Simulation summary

According to harmonic transition-state theory on rev-vdW-DF2, the reaction CoO(iPr-amd)* → Co(iPr-amd)* + O* on Co(0001) (iPr-amd: N,N'-diisopropylacetamidinate) (remark: this method missed its lab check on barriers; the barrier may be far too high, as the path may not begin at the reactant's lowest pose) has a log10 of the forward rate constant in s⁻¹ at 200 °C of 6.3, a log10 of the forward rate constant in s⁻¹ at 300 °C of 7.7, a log10 of the forward rate constant in s⁻¹ at 400 °C of 8.6 and a 300 °C reverse rate constant per site at unit coverages, log10(k/s⁻¹) of 9.8. At the transition-state theory on r²SCAN+rVV10 level, the reaction Si-O + HBr → Si-Br + H-O of one molecule with one Si-O bond in fluorinated silica glass (SiOF) at 7 at.% F (simulated as Si36F8O68) (one typical bond, r = 1.62 Å, θ(Si–O–Si) = 150°, nearest neighbors of attacked Si: 4 O, of leaving O: 2 Si) (remark: not checked against measurements; the glass is a bond-switching model; rough, as the saddle's unstable mode wasn't resolved; no tunnelling or back reaction) shows a log10(A/s⁻¹) at 900 °C (ZPE term included in A) of 11.3. At the HSE level, V_O+N near the a-Al2O3/ZnO(11-20) interface (0.5 angstroms inside the Al2O3 (amorphous) from interface 1) (remark: one site in one model; shallow levels aren't counted; the defect moves or rebonds away from this site; includes a wider rearrangement of the stack; a more oxidized form may be more stable; a charge that is stable in HSE06 wasn't tried in r2SCAN) shows a stable charge state q at EF = EV (ZnO) of 5 e and a stable charge state at the CBM of ZnO of -1 e. At the optB86b-vdW on r²SCAN geometries level, a Hf substitutional on Al in ScAl (Pm-3m) (chemical potentials bounded by the elemental phases or spontaneous vacancy formation, competing compounds not considered) (remark: not checked against measurements) shows a Hf impurity formation energy in the Sc-rich limit, referenced to bulk Hf of -0.09 eV and a Hf impurity formation energy in the Al-rich limit, referenced to bulk Hf of 0.86 eV.